Simulation summary

| Crystal | Case | Method | Remark | Core-level Hf 4f7/2 binding energy (from the vacuum level of the adsorbate-free surface, calibrated to one measured line) [eV] |
|---|---|---|---|---|
| non-crystalline HfO<sub>2</sub> carrying 6.7 OH per nm² of surface | surface Hf atom (bonded to 6 O, and to N of the adsorbate; 3.0 Å below the adsorbate-free surface's top heavy atom) beside intact adsorbed aniline, 0.84 nm⁻² coverage | HSE06 ΔSCF on r2SCAN+rVV10 geometries | its lab check passed, but had no case like this; one small patch, and a learned potential made the glass; its calibration, in a metal, may not carry over; less sure for a transition metal in a compound | 20.83 |